According to r2SCAN0, rock-salt VN (space group Fm-3m) has a formation energy of -1.62 eV/atom. Measurements on it find a formation enthalpy of -52 kcal/mol (298 K). According to r2SCAN+rVV10, Sb₂Po₂Se (space group R-3m) has a formation energy of -0.14 eV/atom. At the DFT-r2SCAN level, K₂AmTeO₆ (space group Fm-3m) shows a formation energy of -2.03 eV/atom. According to DFT-r2SCAN, V6Ru5Pt (space group Immm) has a formation energy of -0.30 eV/atom. According to DFT-r2SCAN, CaV₄O₁₀ (space group Pmm2) has a formation energy of -2.71 eV/atom. According to DFT-r2SCAN, NaCu3F8 (space group C2/m) has a formation energy of -2.02 eV/atom. At the DFT-r2SCAN level, MnFeGa12 (space group Pm) shows a formation energy of 0.02 eV/atom. According to DFT-r2SCAN, CeYCu2O2S2 (space group P4mm) has a formation energy of -2.22 eV/atom.